When a surface Rh atom (bonded to 9 Rh, and to I of the adsorbate; 0.1 Å above the adsorbate-free surface's top heavy atom; one of 7 alike) beside intact adsorbed TiI4 on adsorbate-free Rh (111) facet (coverage 1.01 × 10¹⁴ cm⁻²) is calculated with r²SCAN+rVV10 (remark: partly dissociated, with a bond stretched by over 18%; at best metastable, as a reacted form is lower), the smallest bonded Rh–Rh distance is 2.63 Å, the largest bonded Rh–Rh distance is 2.73 Å and the Rh–I bond length to the adsorbate is 2.79 Å.